formula; space group; system; functional; remark; result
ordered Hf0.5Zr0.5O2; Pc, monoclinic; Y_Zr defect, ordered mixed crystal; DFT-HSE06; -; "defect magnetic moment μ in the q = 0 state 1 μB; defect magnetic moment μ in the q = -1 state 0 μB"
C; Fd-3m; N on C's site next to S on C's site; DFT-HSE06; N_C–S_C(-1) has rearranged away from the named sites; defect magnetic moment μ in the q = -1 state 0 μB
m-hafnium oxide; -; V_O defect; DFT-HSE06; -; "defect magnetic moment μ in the q = +2 state 0 μB; defect magnetic moment μ in the q = +1 state 1 μB; defect magnetic moment μ in the q = 0 state 0 μB; defect magnetic moment μ in the q = -1 state 1 μB"
β-gallium oxide; -; V_Ga–S_O pair; DFT-HSE06; S_O–v_Ga can rearrange into a lower defect; "defect magnetic moment μ in the q = 0 state 1 μB; defect magnetic moment μ in the q = -1 state 0 μB; defect magnetic moment μ in the q = -3 state 0 μB"
α-alumina; R-3c, rhombohedral; Ti_Al–Si_Al pair; DFT-HSE06; another spin is within 0.1 eV; defect magnetic moment μ in the q = -3 state 3 μB
α-quartz SiO2; P3221; C on Si's site next to interstitial Li; DFT-HSE06; C_Si–Li_i can rearrange into a lower defect; "defect magnetic moment μ in the q = +1 state 0 μB; defect magnetic moment μ in the q = 0 state 1 μB; defect magnetic moment μ in the q = -1 state 0 μB"
baddeleyite (zirconia); -; Ti_Zr–La_Zr pair; DFT-HSE06; -; "defect magnetic moment μ in the q = 0 state 1 μB; defect magnetic moment μ in the q = -1 state 0 μB; defect magnetic moment μ in the q = -2 state 1 μB"
A-lanthanum oxide; -; Hf_La defect; DFT-HSE06; -; "defect magnetic moment μ in the q = +1 state 0 μB; defect magnetic moment μ in the q = -1 state 0 μB"
diamond cubic Si; Fd-3m; Sb on Si's site next to Sb on Si's site; DFT-HSE06; -; "defect magnetic moment μ in the q = +2 state 0 μB; defect magnetic moment μ in the q = +1 state 1 μB; defect magnetic moment μ in the q = 0 state 0 μB"
h-BN; P63/mmc; C on B's site; DFT-HSE06; -; "defect magnetic moment μ in the q = +1 state 0 μB; defect magnetic moment μ in the q = 0 state 1 μB; defect magnetic moment μ in the q = -1 state 0 μB"
IGZO; P2/m, monoclinic; W_In–Ga_Zn pair, ordered mixed crystal; DFT-HSE06; -; "defect magnetic moment μ in the q = +3 state 1 μB; defect magnetic moment μ in the q = +2 state 2 μB"
rutile SnO2; P42/mnm; Al on Sn's site next to Zn on Sn's site; DFT-HSE06; the host may rearrange around Al_Sn–Zn_Sn(0); defect magnetic moment μ in the q = 0 state 1 μB
gallium nitride; -; Be_Ga–Be_Ga pair; DFT-HSE06; -; "defect magnetic moment μ in the q = -1 state 1 μB; defect magnetic moment μ in the q = -2 state 0 μB"
gallium arsenide; -; V_Ga–B_Ga pair; DFT-HSE06; "B_Ga–v_Ga can rearrange into a lower defect; another spin is within 0.1 eV"; defect magnetic moment μ in the q = 0 state 3 μB
beta-silicon carbide; -; Al_Si–Al_Si pair; DFT-HSE06; -; "defect magnetic moment μ in the q = 0 state 0 μB; defect magnetic moment μ in the q = -1 state 1 μB; defect magnetic moment μ in the q = -2 state 0 μB"
aluminum nitride; -; Ti_Al–Hf_Al pair; DFT-HSE06; another spin is within 0.1 eV; defect magnetic moment μ in the q = -1 state 3 μB